Computed values

With r²SCAN, we obtain for Bi₂Na₃SbTe₆ in C2/m an average distance between Bi and its 6 nearest neighbours of 3.153 angstrom and an average distance between Sb and its 6 nearest neighbours of 3.097 angstrom.